| Formula | System | Functional | Remark | Energy of the final state with respect to the neutral site plus free H2O [eV] |
|---|---|---|---|---|
| regular Si–O bond near the a-SiO2/a-InGaZnO4 interface (model 2) | 0.8 Å into the amorphous SiO2 from interface 2, total charge 0, reaction: Si-O + H2O → Si-OH + H-O | DFT-HSE06 | one path at one site in one model; an end point may not be fully relaxed; the path dips below its end; not checked against measurements | 0.89 |